Calculated properties

With r²SCAN, we obtain for a neutral tantalum antisite on the germanium site (TaGe) (site 1 of 2) in TaTi3Si2Ge2 (Pmm2, #25) (32-atom cell) a mean outward shift of the defect site's first shell of neighbours of -0.016 Å and a largest shift of a host atom of 0.175 Å.

Calculations on selenium incorporated on the iodine sublattice (SeI) in RbKBrI (P4/mmm, #123) (1 in 8) with r²SCAN yield a net spin moment of the cell of 0.996 μB and a largest spin moment on one atom of 0.510 μB.

Calculations on the (0001) surface of Mg4Rh2Ag3 (P-3m1) (8.4 Å film) with r²SCAN yield a density of states within about 0.2 eV of the Fermi level of 0.349 states/eV per atom.

With PET-OMat-S (machine-learned potential), we obtain for the (10-11) surface of Li2CaAg2P2 (R-3m, #166) (7.3 Å film) a surface energy of 0.80 J/m².

Calculations on the (001) surface of YNi4As2 (P4_2/mnm, #136) (5.6 Å film) with r²SCAN yield a surface energy of 1.65 J/m².

With r2SCAN+SOC, we obtain for the (100) surface of PdPtGe (P4/nmm, #129) (7.7 Å film) a surface energy of 1.36 J/m².

With r²SCAN, we obtain for Y3Cu4Si2Ge2 (Cm, #8) a mean distance from Si to its 3 nearest neighbours of 2.468 Å and a mean distance from Ge to its 3 nearest neighbours of 2.502 Å.

With HSE, we obtain for the (110) surface of NbRhAl2 (P4/mmm, #123) (6.2 Å film) a computed band gap of 0.00 eV.

Calculations on a neutral vacant carbon site (VC) (site 6 of 7) in Hf4Nb2TiC7 (Imm2, #44) (28-atom cell, from the pure elements) with GGA-PBEsol yield a defect formation energy of 0.63 eV.

Calculations on titanium incorporated on the yttrium sublattice (TiY) in Y2ScTe2 (P4/mbm, #127) (1 in 12) with r²SCAN yield a substitution energy of 1.72 eV.

Calculations on the (110) surface of TiMo8 (I4/mmm) (13.3 Å film) with HSE yield a computed band gap of 0.00 eV.

With OFR2, we obtain for CoPtCu5 (Cm, #8) a net moment of 0.23 μB per atom.

Calculations on the (001) surface of Pd3AuSn (C2/c, #15) (9.2 Å film) with r2SCAN+SOC yield a density of states within about 0.2 eV of the Fermi level of 0.459 states/eV per atom.

Calculations on Co3Ga2Al (P4/mmm) with PET-OMat-S (machine-learned potential) yield a volume of 11.8 Å³ per atom.

Calculations on CoRh7Al8 (Fd-3m) (far pair) with HSE (remark: doubtful: it includes the strain energy of another functional's geometry) yield an interaction energy of the pair (negative for attraction) of 0.004 eV.

Calculations on Au4Ag5In (C2/m, #12) with SevenNet-l3i5 (machine-learned potential) yield a shear modulus (Hill average) of 13.87 GPa, a Young's modulus (Hill average) of 39.83 GPa, a Poisson's ratio (Hill average) of 0.436, a longitudinal speed of sound in a polycrystal of 3.066 km/s, a transverse speed of sound in a polycrystal of 1.032 km/s and an elastic Debye temperature of 132.4 K.

With r2SCAN+D3(BJ), we obtain for a neutral vacant potassium site (VK) (11-fold site) in K7NbAs4 (Pmn2_1, #31) (24-atom cell, from the pure elements) (remark: doubtful: it includes the strain energy of another functional's geometry) a defect formation energy of 1.59 eV.

With HSE, we obtain for tantalum incorporated on the scandium sublattice (TaSc) in ScPtGa (Pnma, #62) (1 in 8) a density of states within about 0.4 eV of the Fermi level of 0.348 states/eV per atom.

With r²SCAN, we obtain for Y6In2CO (Fm-3m, #225) a lattice constant a of 9.682 Å.

With r²SCAN, we obtain for Ca2Ag3In2 (C2/m, #12) a lattice constant a of 11.33 Å, a lattice constant b of 4.510 Å, a lattice constant c of 7.208 Å, a density of 6.224 g/cm³, a mean distance to the nearest neighbour of 2.935 Å and a β of the conventional cell of 113.5 °.

Calculations on a neutral vacant scandium site (VSc) (next to 8 Pd and 6 Sc) in Sc4Pd3Zn (P4/mmm, #123) (32-atom cell) with GGA-PBEsol yield a density of states within about 0.4 eV of the Fermi level of 0.703 states/eV per atom.

With r2SCAN+SOC, we obtain for a neutral vacant indium site (VIn) (site 2 of 2) in Au15AgIn4 (P4/mmm, #123) (40-atom cell, from the pure elements) (remark: doubtful: it includes the strain energy of another functional's geometry) a defect formation energy of 0.83 eV.

With GGA-PBEsol, we obtain for ZrTi3Co4Ni4Zn4 (I222) a density of states within about 0.4 eV of the Fermi level of 0.622 states/eV per atom.

Calculations on a sheet of Mg2Ga2S5 (P-3m1) (1 layer) with HSE06+D3 yield a mean distance to the nearest neighbour of 2.338 Å, a height between the outermost atoms of 12.02 Å and a lattice constant a of 3.686 Å.